{"formula": "SnBe2GeAs4", "sg": "I-4, No. 82", "xc": "DFT (r2SCAN)", "volume [Å³ per atom]": 21}
{"formula": "AlP0.108As0.892", "sg": "F-43m, No. 216", "case": "random solid solution", "xc": "DFT (r2SCAN)", "volume [Å³ per atom]": 23}
{"formula": "GaN0.938Sb0.062", "sg": "P63mc", "case": "random alloy", "xc": "DFT (r2SCAN)", "volume [Å³ per atom]": 12}
{"formula": "monoclinic Cr3Se4", "sg": "C2/m, No. 12", "xc": "DFT (r2SCAN)", "volume [Å³ per atom]": 20}